DFT results

Q: What does GGA-PBEsol give for ilmenite cadmium titanate (No. 148)?
A: The highest zone-centre vibration of the computed cell is 677.0 cm⁻¹.

Q: What does r²SCAN give for a substitutional Bi impurity at the Te site (Bi_Te) in monoclinic SnPb3TeSe3 (No. 8) (on 1 of 4 sublattice sites) (remark: doubtful: it includes the strain energy of another functional's geometry)?
A: The substitution energy is 1.2 eV.

Task: estimate the r²SCAN result for a substitutional C impurity at the N site (C_N) (next to 3 Al and 3 Sc) in trigonal YScAlN3 (No. 156) (on 1 of 12 sublattice sites).
Answer: net spin moment of the cell 1 μB and largest spin moment on one atom 0.317 μB

Task: estimate the AM05 result for monoclinic Si8GeCSn6 (No. 8).
Answer: formation energy 0.3 eV/atom

Task: estimate the HSE result for Mo substituting for Ta in TaVO5 (Pnma) (1 in 4) (remark: doubtful).
Answer: net spin moment of the cell 0.500 μB and largest spin moment on one atom 0.328 μB

Task: estimate the LAK result for BiSb3Se3Te3 (Pm) (remark: doubtful: the gap is so narrow that the bands may be inverted).
Answer: mean electron effective mass 0.21 m_e

Task: estimate the MACE-MPA-0 (machine-learned potential) result for monoclinic Cd2Hg3Se2Te3(010) (No. 8) (9.2 Å thick film).
Answer: surface energy 0.1 J/m2

Q: What does SevenNet-l3i5 (machine-learned potential) give for trigonal Ge2SiC(11-20) (No. 156) (5.4 Å thick film)?
A: The surface energy is 0.8 J/m2.

Task: estimate the r²SCAN result for B20 cobalt monosilicide(001) (No. 198) (8.8 Å thick film) (remark: doubtful: it includes the strain energy of another functional's geometry).
Answer: surface energy 2.1 J/m2

Task: estimate the revTPSS result for monoclinic Pb6TeS2Se3 (No. 8).
Answer: volume 29 Å³/atom

Task: estimate the r²SCAN result for tetragonal Zr2Ir(101) (No. 140) (4.3 Å thick film).
Answer: density of states within about 0.2 eV of the Fermi level 1.157 states/eV per atom

Q: What does GGA-PBE give for the (010) surface of monoclinic SiO2 (silica) (No. 9) (13.2 Å thick film)?
A: The ionization energy is 6.5 eV.
Measurements on SiO2 (amorphous) find an ionisation energy of 9.4 eV.

Q: What does GGA-PBEsol give for monoclinic ZnAl4HfN6 (No. 8)?
A: The bulk modulus is 184 GPa.

Task: estimate the PBE0 result for trigonal Si2SnC (No. 157).
Answer: calculated band gap 1.5 eV

Q: What does HSE06@PBE give for anatase hafnia(110) (4.2 Å thick film)?
A: The ionization energy is 6.6 eV.

Task: estimate the PET-OMat-S (machine-learned potential) result for monoclinic Mg3Sn2PbS3Se3 (No. 8).
Answer: shear modulus (Hill average) 26.85 GPa, Young's modulus (Hill average) 68.74 GPa, highest zone-centre vibration of the computed cell 232.5 cm⁻¹ and energy of mixing from MgPbSSe and MgSnSSe in the R3m structure 0.387 meV/atom

Task: estimate the r2SCAN+rVV10 result for a 2D form of orthorhombic PbBr2 (lead(II) bromide) (No. 62) (3 ML).
Answer: mean electron effective mass 0.32 m_e

Task: estimate the SevenNet-0+D3(BJ) (machine-learned potential) result for a neutral F interstitial defect (F_i) in orthorhombic ordered Sc0.875In0.125N (No. 65) (32 atoms per supercell, pure elements as reference).
Answer: formation energy -0.3 eV

Q: What does r²SCAN give for hcp lanthanum(10-10) (6.3 Å thick film) (remark: doubtful: it includes the strain energy of another functional's geometry)?
A: The surface energy is 0.8 J/m2.

Task: estimate the HSE06@PBE result for monoclinic Cd3ZnSe2Te2(010) (No. 8) (6.6 Å thick film).
Answer: electron affinity 3.8 eV

Q: What does r²SCAN give for Ti substituting for Ta in TaNb3C4 (Pmm2) (1 in 4)?
A: The density of states within about 0.4 eV of the Fermi level is 0.231 states/eV per atom.

Task: estimate the MACE-MPA-0 (machine-learned potential) result for tetragonal HfZrTiSiO8 (No. 119).
Answer: shear modulus (Hill average) 68.69 GPa, Young's modulus (Hill average) 184.8 GPa, elastic constant C11 338.5 GPa, elastic constant C12 75.35 GPa, elastic constant C13 140.1 GPa and elastic constant C33 432.2 GPa

Task: estimate the GGA-PBE result for a neutral Fe-on-Co antisite in Fe4Co (I4/m) (25-atom cell).
Answer: mean outward shift of the defect site's first shell of neighbours 0.006 Å and largest shift of a host atom 0.006 Å

Q: What does LDA give for a thin film exposing the (010) face of Ta2O5 (tantala) (approximately 13 Å thick, with Se on the outermost O sites)?
A: The density of states within about 0.2 eV of the Fermi level is 0.396 states/eV per atom.